Crystal  Space group  System  Functional  Remark  Result
ordered CdS0.25Se0.5Te0.25  No. 156  +2% equibiaxial strain in (0001), other strain components zero  DFT (PBEsol)  without LO-TO splitting  top zone-centre optical mode 258 cm⁻¹
ordered In0.75Ga0.125Al0.125N  No. 156  -3% uniaxial strain parallel to [0001]  PBE+D4  -  electron effective mass m* 0.07 m0